DFT results

| crystal | space group | case | theory | remark | defect formation energy [eV] |
|---|---|---|---|---|---|
| rhombohedral ZnIn2S4 | #160 | In_Zn⁰ defect, 28-atom cell, from the pure elements | PET-OMat-S (machine-learned potential) | doubtful: it includes the strain energy of another functional's geometry | 0.0 |
| InGa2AlSb4 | P1 | neutral Ga-on-Al antisite, 32-atom cell, from the pure elements | PET-MAD-S 1.6 (machine-learned potential) | - | 0.1 |
| A15 Nb3Ge | - | V_Ge⁰ defect, 32-atom cell, Nb-rich | DFT (r2SCAN) | - | 3.2 |
| Pt3PdGeSi3 | #6 | V_Ge⁰ defect, 32-atom cell, from the pure elements | PET-OMat-S (machine-learned potential) | - | 0.9 |